Computed values

* Ca,O-codoped wurtzite AlN with 2.08% of the cation sites occupied by Ca and 2.08% of the anion sites by O, stress-free, one quasi-random Al47CaN47O cell, uniform polarization reversal through the layered hexagonal structure: r²SCAN+rVV10 (remark: not checked against measurements) transition-state energy for polarization switching, relative to the initial polar state 218.7 meV per formula unit, energy of the switched state referenced to the as-built state, dopants staying on the same sites 0.0 meV per formula unit, spontaneous polarization P_s (half the switched charge along c) 132.0 μC cm⁻²
* Hf0.75Zr0.25O2 (polar orthorhombic Pca2₁) doped with Y on 12.5% of the cation sublattice and charge-balanced by vacancies on 3.12% of O sites, stress-free, one quasi-random Hf21Zr7Y4O62 cell, uniform polarization reversal with the polar and spacer layers swapping roles: r²SCAN+rVV10 (remark: not checked against measurements) transition-state energy for polarization switching, relative to the initial polar state 46.4 meV per formula unit, energy of the switched state referenced to the as-built state, dopants staying on the same sites 42.4 meV per formula unit, spontaneous polarization P_s (half the switched charge along c) 41.6 μC cm⁻²
* polar orthorhombic (Pca21) Hf0.75Zr0.25O2 with Ba on 3.12% of the cation sites and compensating vacancies on 1.56% of the O sites, stress-free, one quasi-random Hf23Zr8BaO63 cell, uniform polarization reversal through the tetragonal structure: r²SCAN (remark: not checked against measurements) transition-state energy for polarization switching, relative to the initial polar state 73.4 meV per formula unit, energy of the switched state referenced to the as-built state, dopants staying on the same sites 49.0 meV per formula unit, spontaneous polarization P_s (half the switched charge along c) 46.8 μC cm⁻²
* polar orthorhombic (Pca21) ZrO2 with uncompensated vacancies on 1.56% of the O sites, (111) film at -2% biaxial strain, Zr32O63 cell, uniform polarization reversal through the tetragonal structure: LDA (remark: not checked against measurements) transition-state energy for polarization switching, relative to the initial polar state 31.4 meV per formula unit, energy of the switched state referenced to the as-built state, dopants staying on the same sites -1.6 meV per formula unit, spontaneous polarization P_s (half the switched charge along c) 61.8 μC cm⁻²
* Sc,H-codoped polar orthorhombic ZrO2 (Pca2₁) with Sc on 6.25% of cation sites and H on 3.12% of anion sites, stress-free, one quasi-random Zr30Sc2O62H2 cell, lowest unconstrained path found for polarization reversal in 32 formula units: PBEsol (remark: not checked against measurements; its saddle is one of uniform reversal) transition-state energy for polarization switching, relative to the initial polar state 38.7 meV per formula unit
* polar orthorhombic (Pca21) ZrO2, (101) film at +3% biaxial strain, uniform polarization reversal with the polar and spacer layers swapping roles: PBEsol (remark: not checked against measurements) transition-state energy for polarization switching, relative to the initial polar state 7.4 meV per formula unit, spontaneous polarization P_s (half the switched charge along c) 42.7 μC cm⁻²
* Hf0.5Zr0.5O2 (polar orthorhombic Pca2₁) doped with Al on 6.25% of the cation sublattice and charge-balanced by vacancies on 1.56% of O sites, (001) film at +1% biaxial strain, one quasi-random Hf15Zr15Al2O63 cell, uniform polarization reversal through the tetragonal structure: HSE06 on r²SCAN+rVV10 geometries (remark: not checked against measurements; the tetragonal structure is distorted) transition-state energy for polarization switching, relative to the initial polar state 36.3 meV per formula unit
* wurtzite AlN with In on 4.17% of the cation sites and Gd on 4.17% of the cation sites, stress-free, one quasi-random Al44In2Gd2N48 cell, uniform polarization reversal through the layered hexagonal structure: r²SCAN (remark: not checked against measurements) transition-state energy for polarization switching, relative to the initial polar state 258.3 meV per formula unit, energy of the switched state referenced to the as-built state, dopants staying on the same sites 2.0 meV per formula unit, spontaneous polarization P_s (half the switched charge along c) 129.7 μC cm⁻²